DFT results

[DFT (LDA)] cesium lithium gallium sulfide (CsLiGa2S4) in #82 (remark: doubtful: it includes the strain energy of another functional's geometry): formation energy = -0.98 eV/atom